Calculated properties

* fluorinated MgO(111) with 13.1 bridging F per nm² and 4.4 adsorbed HF per nm², 0.92 nm^2 surface supercell: r2SCAN+rVV10 (remark: a rebuilt layer, which a real surface needn't reach; from a provisional projection) mean pre-modification ICOHP of the unbroken back bonds to Mg for a lifted surface O atom that binds 1 added H -1.30 eV, ICOHP_avg of retained O–Mg back bonds following the modification step (lifted surface O coordinated by 1 introduced H) -1.81 eV